Simulation summary

Th3As4 (I-43d), temperature: 600 / Boltzmann equation in r²SCAN / orientation-averaged phonon thermal conductivity at 600 K from r²SCAN Boltzmann transport calculations 1.65 W/m-K / r2SCAN BTE phonon thermal conductivity κph in the direction of poorest heat conduction at 600 K 1.65 W/m-K / anisotropy factor κ_lat(max)/κ_lat(min) at T = 600 K from the BTE with the r2SCAN meta-GGA 1.00 / mean phonon Γ/ω at 600 K (r2SCAN BTE) 1.6 % / fraction of the phonon thermal conductivity carried by interband tunneling at 600 K (r2SCAN BTE) 9 %